Task: estimate the DFT (r2SCAN) result for an In atom (neighbours O at 2.12, 2.16, 2.18, 2.22 and 2.33 Å; nearest metal Ga at 2.97 Å; 5.89 Å from the defect) at an O vacancy (charge +1; the missing O was bonded to 1 Ga and 2 Zn; nearest metals Ga at 1.8 Å, Zn at 1.9 Å, Zn at 2.2 Å, Zn at 3.2 Å and Zn at 3.5 Å) in low-density non-crystalline InGaZnO4 (mass density 5.53 g/cm³) (remark: not checked against measurements; a learned potential made the glass; this method's Ga and In couplings were 30 to 70% too small in two measured radicals; the isotropic part lacks core polarization; this form is never the stable one in HSE06).
Answer: isotropic part of the ¹¹⁵In hyperfine tensor 652 MHz, principal hyperfine parameter A_ii of ¹¹⁵In (smallest in magnitude) 621 MHz, intermediate-magnitude principal value of the ¹¹⁵In hyperfine tensor 624 MHz and principal hyperfine parameter A_ii of ¹¹⁵In (largest in magnitude) 712 MHz